Calculated properties

formula; system; theory; remark; segregation energy from a substitutional site in bulk NiSi (negative if bound) [eV]
Sn replacing Ni at the (011) twin boundary in NiSi with the MnP structure; on the Ni site under the strongest compression, 1 solute/0.66 nm²; r²SCAN; not checked against measurements; -0.16